Within r²SCAN, BaPb2F6 [P-3m1] is found to have a magnetic moment per atom of 0.0 μB per atom.